DFT results

Task: estimate the HSE06 hybrid DFT result for an In vacancy near the interface of Al2O3 on cation-terminated In0.5Ga0.5As(001) (0.3 Å into the In0.5Ga0.5As from interface 2, the lower cation-terminated (001) face of In0.5Ga0.5As against Al2O3, at a site bonded to 2 As + 3 O) (remark: one site in one model; one charge is only metastable; includes a wider rearrangement of the stack; not converged with the cell's size; this method missed its lab check; includes rebonding).
Answer: vertical charge transition level above the In0.5Ga0.5As VBM (charge -2 → -1) 0.29 eV, E(q = -1, geometry of q = -2) − E(q = -1, relaxed geometry) 1.17 eV and configuration-coordinate difference ΔQ between the -1 and -2 charge states 16.1 amu^½ Å